Crystal, Space group, Method, Longitudinal speed of sound in a polycrystal [km/s], Transverse speed of sound in a polycrystal [km/s], Elastic Debye temperature [K]
monoclinic Al2Ga2InYN6, "C2, monoclinic", DFT-PBEsol, 6.876, 3.461, 496.4
FrK2As, Fm-3m, PET-MAD-S 1.6 (machine-learned potential), 2.807, 1.414, 142.3
monoclinic Fe9Ge (iron germanide), "C2/m, monoclinic", DFT-PBEsol, 5.979, 3.246, 483.6
MgZnPt6, Fm-3m, DFT-PBEsol, 4.426, 2.238, 304.7